optPBE-vdW run on GaAl3As3Sb (R3m) finished: V/N = 25.4 Å³ per atom
r2SCAN run on MAX-phase Ta2GaC, -1.2% isotropic strain within the (0001) plane (remark: without LO-TO splitting) finished: maximum zone-center phonon frequency (no LO-TO splitting) = 679 1/cm
PBEsol run on S1 Se1 Sn1 Sr1 (P4/mmm) finished: enthalpy of formation = -1.26 eV atom⁻¹
mBEEF run on Ag3 Ba1 Sc2 (P4/mmm), same cell size and shape as BaY2Ag3 finished: calculated energy band gap = 0.00 eV
PET-OMAD-S (machine-learned potential) run on C2 Sc3 (R-3c) finished: elastic constant C44 = 83.49 GPa, ν (Hill average) = 0.266, aggregate compressional wave velocity VP = 8.074 km s⁻¹, transverse wave speed cT in a polycrystalline solid = 4.556 km s⁻¹, Debye temperature from elastic wave velocities = 613.2 K
LAK run on Hg1 Mg4 Se4 Te1 (Imm2) (remark: doubtful: it includes the strain energy of another functional's geometry) finished: enthalpy of formation = -1.04 eV atom⁻¹
HSE06 run on Ag1 Sn2 (Fm-3m) finished: enthalpy of formation = 0.11 eV atom⁻¹
SevenNet-0 (machine-learned potential) run on As1 La2 Te1 (R3m) finished: enthalpy of formation = -1.62 eV atom⁻¹
r2SCAN run on I1 K1 O6 Sr2 (R-3) finished: lowest zone-centre optic mode frequency (negative when imaginary) = 94.59 1/cm, average ε∞ = 3.077, zero-frequency electronic refractive index (directional average) = 1.754, birefringence (ne − no) = 0.008
LDA run on Cd1 N6 (C2), uniaxial ε_[100] = +2.4%, ε⊥ = 0 finished: energy difference ΔE with respect to the unstrained lattice = 1.386 meV per atom, σ (uniaxial, tension positive) = 1.397 GPa
HSE06 run on Co1 Ru1 Ta1 (P6_3/mmc), uniaxial strain ∥ [0001]: -1.5% finished: mean density of states in a window of roughly ±0.2 eV centred on EF = 0.366 states/eV per atom, energy difference ΔE with respect to the unstrained lattice = 4.319 meV per atom, σ (uniaxial, tension positive) = -7.165 GPa
r2SCAN run on LaCu2InO4 (P-3m1), +3% biaxial strain in the (0001) plane, other dimensions held finished: calculated energy band gap = 0.40 eV